Calculated properties

At the rVV10 level, the palladium vanadium sulfide Pd3V2S8 (P-3m1) shows a softest optical mode frequency at q = 0 (negative if unstable) of 73.52 cm^-1.
According to r2SCAN, a neutral P interstitial in La2Pd5P2 (P4/mmm) (36-atom cell, from the pure elements) has a formation energy E_f of 0.20 eV.
According to PBEsol+U+D3(BJ)-ATM, a neutral Ba vacancy in Ba2MgUO6 (Fm-3m) (40-atom cell) has a net μ_spin per cell of 2 μ_B and a maximum atom-resolved spin moment of 0.075 μ_B.
At the PET-OMAD-S (machine-learned potential) level, neutral N_i in Ru-Co-Ni-Al compound Ru3CoNiAl5 (P4mm) (40 atoms per supercell, pure elements as reference) shows a formation energy E_f of 1.05 eV.
According to r2SCAN+D3(BJ), In_Zr in Ruddlesden-Popper ZrBa2O4 (sublattice concentration 1/5) has a substitutional energy of 7.72 eV.
According to LAK, neutral Cr_Sr in strontium chromium fluoride SrCrF4 (I4/mcm) (24 atoms per supercell, pure elements as reference) (remark: doubtful: it includes the strain energy of another functional's geometry) has a formation energy E_f of 5.43 eV.
According to PBEsol, a (11-20)-oriented surface of manganese gold nitride Mn2AuN (R-3m) (4.3 Å thick film) (remark: doubtful) has a net spin moment of 0.95 μB/atom.
At the MS0 level, the (11-20) surface of BaCdOPo (P63mc) (11.1 Å film) (remark: doubtful: it includes the strain energy of another functional's geometry) shows a γ_surf of 0.30 J m-2.